[r²SCAN] monoclinic Hf2IrGa [P21/m, no. 11]: plasma frequency = 2.37 eV, rms Fermi velocity = 3.31 ×10⁵ m/s, resistivity times mean free path = 31.3 ×10⁻¹⁶ Ω m², lowest plasma frequency = 1.85 eV, highest plasma frequency = 3.01 eV, resistivity times mean free path along best axis = 21.3 ×10⁻¹⁶ Ω m²
[r²SCAN+U] triclinic MgMn4O4F6 [P1, no. 1]: electrons per atom (filled shells, Mn 3d) = 4.9, band centre from the valence band top (filled shells, Mn 3d) = -3.13 eV, electrons per atom (filled shells, O 2p) = 5.1, band centre from the valence band top (filled shells, O 2p) = -3.01 eV, electrons per atom (filled shells, F 2p) = 5.7, band centre from the valence band top (filled shells, F 2p) = -3.85 eV
[r²SCAN] cubic HoAg2In [Fm-3m, no. 225]: unscreened plasma energy of free electrons = 4.99 eV, lowest plasmon = 11.85 eV, sunlight absorbed by an opaque piece = 43 %, daylight through a 10 nm film = 24 %, mean interband ε2 from 800 to 2500 nm = 19
[r²SCAN] orthorhombic Fe3Ni3Si2 [Pmmm, no. 47]: log moment slope with log volume = 0.99, hydrostatic bulk modulus = 199 GPa
[r²SCAN] Mn6AlGe [P4/mmm]: absorption of a small sphere in water (400 to 700 nm) = 15 μm²/μm³, absorption of a small sphere in water (700 to 1350 nm) = 4.8 μm²/μm³
[r²SCAN] orthorhombic Ce3Pb4Sn3 [Cmmm, no. 65]: states at Fermi level with spin-orbit coupling = 0.57 per eV per atom
[HSE06] trigonal LiYZnP2 [P3m1, no. 156]: theoretical band gap = 1.07 eV
[r²SCAN] orthorhombic CrIr [Cmmm, no. 65]: sizes of spin moments (with spin-orbit coupling, Cr) = 2.22 μB
[r²SCAN+rVV10] monoclinic KMgNpTe3 [P21/m, no. 11]: hole mass (along b) = 1.8 m_e, hole mass (at 5° from a) = 4.3 m_e, hole mass (at 5° from the normal to the ab plane) = 29 m_e
[r²SCAN] monoclinic PdBr3F [C2/m, no. 12]: theoretical band gap = 0.00 eV
[r²SCAN] orthorhombic La2Al3Si [Pmm2, no. 25]: interband ε2 (0.5 eV) = 16, interband ε2 (0.75 eV) = 10, interband ε2 (1 eV) = 18, interband ε2 (1.25 eV) = 29, interband ε2 (1.5 eV) = 32, interband ε2 (2 eV) = 16
[r²SCAN] monoclinic ordered Hf2.5Zr0.5C2 [C2/m, no. 12]: nearest neighbours (Hf–C) = 2.24 Å, nearest neighbours (Zr–C) = 2.35 Å
[r²SCAN+U] Fe(SeO4)F [P-1]: theoretical least direct gap = 2.85 eV
[r²SCAN] orthorhombic Ta4Ir5In [Pmmm, no. 47]: interband ε2 (0.5 eV) = 58, interband ε2 (0.75 eV) = 34, interband ε2 (1 eV) = 26, interband ε2 (1.25 eV) = 18, interband ε2 (1.5 eV) = 16, interband ε2 (2 eV) = 20
[r²SCAN] orthorhombic Zr6MnRu5 [Immm, no. 71]: net moment = 0.00 μB per atom
[r²SCAN] monoclinic Y4Ge2SeS [P2/m, no. 10]: nearest neighbours (Y–Ge) = 2.85 Å, nearest neighbours (Y–S) = 2.92 Å, nearest neighbours (Y–Se) = 2.95 Å